Simulation summary

Within PBEsol, TiPtNi2Si4 [Pm] is found to have a mean distance from the Ti site to its 13 nearest neighbours of 2.880 Å.